MgO (Fm-3m), Pd on Mg's site, charge 0, spin 1, about Oh symmetry, nucleus: Mg with 6 O at 2.04 to 2.11 Å, 4.24 Å from the atom with the most spin, mean of 6 alike; DD-PBE0 on HSE06 geometries; quadrupole coupling eQVzz/h of ²⁵Mg -2.54 MHz; net spin on the atom (in its Voronoi cell) 0.007 electrons
zinc-blende GaP, Mg(Ga)-Zn(Ga) pair, charge -1, spin 1/2, about Cs symmetry, nucleus: Mg with 4 P at 2.45 to 2.52 Å, part of the defect, 2.52 Å from the atom with the most spin; hybrid DFT (HSE06) (remark: probably depends on the cell's size); quadrupole coupling eQVzz/h of ²⁵Mg 5.25 MHz; field-gradient asymmetry η 0.28; net spin on the atom (in its Voronoi cell) 0.040 electrons; net s spin on the atom (in its PAW sphere) -0.001 electrons; net p spin on the atom (in its PAW sphere) 0.007 electrons; net d spin on the atom (in its PAW sphere) 0.003 electrons
diamond-cubic Ge (Fd-3m), Mg on Ge's site, at the measured lattice, charge -1, spin 1/2, about Cs symmetry, nucleus: Mg with 4 Ge at 2.51 to 2.57 Å, part of the defect, 2.57 Å from the atom with the most spin; hybrid DFT (HSE06) (remark: not fully relaxed; probably depends on the cell's size; sensitive to the k-mesh); quadrupole coupling eQVzz/h of ²⁵Mg 6.04 MHz; field-gradient asymmetry η 0.51; net spin on the atom (in its Voronoi cell) 0.073 electrons; net s spin on the atom (in its PAW sphere) -0.001 electrons; net p spin on the atom (in its PAW sphere) 0.013 electrons; net d spin on the atom (in its PAW sphere) 0.003 electrons
BN (F-43m), C on N's site next to Mg on B's site, charge -1, spin 1/2, about C3v symmetry, nucleus: Mg with 3 N at 1.83 Å and 1 C at 1.88 Å, part of the defect, 1.88 Å from the atom with the most spin; r2SCAN on HSE06 geometries; quadrupole coupling eQVzz/h of ²⁵Mg 12.3 MHz; net spin on the atom (in its Voronoi cell) 0.089 electrons
monoclinic HfO2 (P21/c), Mg on Hf's site next to interstitial Cu, charge 0, spin 1/2, about C1 symmetry, nucleus: Mg with 6 O at 2.01 to 2.33 Å and 1 Cu at 2.46 Å, part of the defect, 2.46 Å from the atom with the most spin; hybrid DFT (HSE06); quadrupole coupling eQVzz/h of ²⁵Mg 4.90 MHz; field-gradient asymmetry η 0.46; net spin on the atom (in its Voronoi cell) -0.003 electrons
HfZrO4 (Pc), Mg on Hf's site next to W on Hf's site, polar orthorhombic phase, Hf and Zr in alternate (001) planes, charge -2, spin 1, about C1 symmetry, nucleus: Mg with 6 O at 2.07 to 2.30 Å, part of the defect, 3.57 Å from the atom with the most spin; DD-PBE0 on HSE06 geometries (remark: the sign means little, as η is near 1); quadrupole coupling eQVzz/h of ²⁵Mg -4.80 MHz
wurtzite GaN, Mg(Ga)-Mn(Ga) pair, charge -1, spin 2, about Cs symmetry, nucleus: Mg with 4 N at 2.03 to 2.09 Å, part of the defect, 3.13 Å from the atom with the most spin; hybrid DFT (HSE06) (remark: the sign means little, as η is near 1); quadrupole coupling eQVzz/h of ²⁵Mg -3.14 MHz; field-gradient asymmetry η 0.92
monoclinic ZrO₂ (No. 14), Mg(Zr)-N(O) pair, charge 0, spin 1/2, on the O site with 3 Zr at a mean 2.09 Å, about C1 symmetry, nucleus: Mg with 6 O at 2.01 to 2.30 Å and 1 N at 2.39 Å, part of the defect, 2.39 Å from the atom with the most spin; r2SCAN on HSE06 geometries; quadrupole coupling eQVzz/h of ²⁵Mg 5.32 MHz; net spin on the atom (in its Voronoi cell) 0.011 electrons